Simulation summary

GFN1-xTB (tight binding) gives a sheet of NbW2S3Se3 an electronic DOS in a window of about ±0.2 eV centered on the Fermi energy of 0.772 states/eV per atom.
rev-vdW-DF2 gives GeZnO2 (space group P4/nmm) (using the SnZnO2 cell parameters) an electronic DOS in a window of about ±0.2 eV centered on the Fermi energy of 0.117 states/eV per atom.